DFT results

Formula	Symmetry	Method	Elastic stiffness coefficient c33 [GPa]	Elastic stiffness coefficient c44 [GPa]	Poisson's ratio νH in the Hill approximation	Longitudinal wave velocity of the polycrystalline aggregate [km/s]	Transverse wave speed cT in a polycrystalline solid [km/s]	Debye temperature ΘD from the average sound velocity [K]
Ag3RhSr4	R-3m, rhombohedral	HSE06	56.51	16.88	0.295	3.031	1.635	177.1